{"formula": "orthorhombic La2AgAuGa4", "sg": "Amm2", "xc": "r2SCAN meta-GGA", "density ρ [g/cm3]": 8.452, "mean nearest-neighbor separation [Å]": 2.787, "cell parameter a [Å]": 6.709, "unit-cell parameter b [Å]": 4.757, "lattice parameter c [Å]": 10.61, "Au–neighbour distance averaged over the 11 closest atoms [Å]": 3.058}
{"formula": "tetragonal SnPbTi2O6", "sg": "I4mm", "xc": "HSE06 hybrid DFT", "density ρ [g/cm3]": 6.359, "mean nearest-neighbor separation [Å]": 1.954, "cell parameter a [Å]": 5.373, "lattice parameter c [Å]": 9.366, "Pb–neighbour distance averaged over the 8 closest atoms [Å]": 2.651, "Sn–neighbour distance averaged over the 8 closest atoms [Å]": 2.601}
{"formula": "MoPO4F", "sg": "C2/c", "xc": "DFT (PBEsol)", "density ρ [g/cm3]": 3.855, "mean nearest-neighbor separation [Å]": 1.666, "Mo–neighbour distance averaged over the 6 closest atoms [Å]": 1.988}
{"formula": "Y3MnAl3SiGe", "sg": "P-6", "xc": "DFT (PBEsol)", "density ρ [g/cm3]": 4.922, "mean nearest-neighbor separation [Å]": 2.709, "cell parameter a [Å]": 6.857, "lattice parameter c [Å]": 4.170, "Si–neighbour distance averaged over the 9 closest atoms [Å]": 2.848, "Ge–neighbour distance averaged over the 9 closest atoms [Å]": 2.866}